Within binary-encounter-Bethe (BEB) theory on G0W0 levels//ωB97X-D3(BJ), gaseous GeCl3(hfac) (name: trichloro(hexafluoroacetylacetonato)germane) (remark: not checked against measurements) is found to have a total electron-impact ionization cross section at 12 eV of 0.132 Å², a total electron-impact ionization cross section at 15 eV of 1.84 Å², a total electron-impact ionization cross section at 20 eV of 6.87 Å², a total electron-impact ionization cross section at 30 eV of 16.1 Å², a total electron-impact ionization cross section at 50 eV of 25.5 Å² and a total electron-impact ionization cross section at 70 eV of 28.6 Å².
polar o-Hf0.25Zr0.75O2 with 6.25% of the cations replaced by Si (unstressed, one Zr23Hf7Si2O64 special quasi-random structure, single-domain, long axis labelled 1, positive 3 along the polarization relative to the fluorite parent phase) was studied in LDA (remark: not checked against measurements; a more distorted form of the stress-free polar phase is lower; uncertain, as one strain is very soft), where its piezoelectric constant d33 equals -3.7 pm/V, its piezoelectric constant d31 equals -2.2 pm/V, its piezoelectric constant d32 equals -2.8 pm/V, its piezoelectric constant d15 equals -5.8 pm/V and its piezoelectric constant d24 equals 17.2 pm/V.
Within r2SCAN, a Ga atom (bonded to 4 O; to 5 O without the defect; 3.45 Å from the defect) at an O vacancy (charge +2; the missing O was bonded to 1 In, 1 Ga and 1 Zn; nearest metals Ga at 2.0 Å, Zn at 2.3 Å, In at 2.8 Å, Ga at 3.1 Å and Zn at 3.1 Å) in amorphous In-Ga-Zn oxide (In:Ga:Zn = 1:4:1) (remark: not checked against measurements; a learned potential made the glass; includes a lasting rearrangement of the glass; without the cell's charged background, about 0.2 eV higher per unit of positive charge; with the core hole its sign may differ) is found to have an initial-state Ga 1s binding-energy shift (relative to its element's mean in the defect-free film) of 0.14 eV and an initial-state Ga 1s binding-energy shift (relative to the same atom without the defect) of 0.22 eV.
Within LAK ΔSCF on r²SCAN geometries, a Si atom (bonded to 3 O at 1.65 to 1.67 Å and 1 N at 1.65 Å; bonded to the added N; 5.4 Å into the amorphous SiO2 from the electrode's outer plane) at N on O's site (4.4 Å into the amorphous SiO2 from the electrode's outer plane) in a stack of a-SiO2 between two Ru(0001) contacts (1.1 extra O/nm²) (remark: atoms' shifts narrowly missed their lab check; one small model of the interface; the frozen core made Si's shifts 12% too large in test molecules) is found to have a core-level Si 2p binding-energy shift (relative to the same atom without the defect) of -2.77 eV.